Q: What does GGA-PBE give for HfSi3O8 (P2, #3) (ε_biax = -1.5% in the (001) plane)?
A: The mean in-plane stress, positive in tension is -8.133 GPa.

Task: estimate the GGA-PBEsol result for Ag2InSn (P3m1) (-1.6% biaxial strain in the (0001) plane).
Answer: mean in-plane stress, positive in tension -2.289 GPa

Task: estimate the GGA-PBE result for HfSnSi2O8 (P2) (+2% biaxial strain in the (010) plane, other dimensions held).
Answer: mean in-plane stress, positive in tension 7.133 GPa

Task: estimate the GGA-PBEsol result for Pd3PtSe4S4 (P-1) (+3% biaxial strain in the (001) plane, other dimensions held).
Answer: mean in-plane stress, positive in tension 5.728 GPa

Q: What does rev-vdW-DF2 give for Ge2Ga2Te5 (P-3m1) (-1.6% biaxial strain in the (0001) plane)?
A: The mean in-plane stress, positive in tension is -1.371 GPa.

Task: estimate the rev-vdW-DF2 result for WMoSTe3 (Imm2, #44) (ε_biax = -2% in the (010) plane).
Answer: mean in-plane stress, positive in tension -3.641 GPa

Task: estimate the LDA result for Co2Ni2Cu intermetallic (R3m, #160) (ε_biax = +1.5% in the (0001) plane) (remark: doubtful).
Answer: mean in-plane stress, positive in tension 7.277 GPa

Task: estimate the GGA-PBEsol result for Hf4AuAgAl6 (C2/m) (+2% biaxial strain in the (001) plane, other dimensions held).
Answer: mean in-plane stress, positive in tension 5.991 GPa

Task: estimate the PBE+D3(BJ) result for β-GaS (P6_3/mmc, #194) ((0001) plane strained biaxially by +2%, remaining dimensions unchanged).
Answer: mean in-plane stress, positive in tension 2.554 GPa

Task: estimate the GGA-PBEsol result for PdAu4 intermetallic (C2/m, #12) (ε_biax = +1.5% in the (010) plane).
Answer: mean in-plane stress, positive in tension 1.672 GPa

Q: What does LDA give for sphalerite ZnTe (ε_biax = +2.4% in the (001) plane) (remark: doubtful)?
A: The mean in-plane stress, positive in tension is 1.446 GPa.

Task: estimate the WC result for B20 CoSi (ε_biax = -1.5% in the (001) plane) (remark: doubtful).
Answer: mean in-plane stress, positive in tension -6.844 GPa